r²SCAN+rVV10 predicts that the reaction Ga-O + HF → Ga-F + H-O of one molecule with one Ga-O bond in InGaZnO4 glass (at one 1.84 Å bond picked for a low transition state, with the attacked Ga bonded to 4 O, and the leaving O to 3 Ga at angles of 114° and 152° to the bond, before the molecule comes) (remark: a learned potential made the glass) has a partial charge of the attacked gallium from Bader analysis of 1.89 e and a QTAIM charge of the leaving O atom of -1.32 e.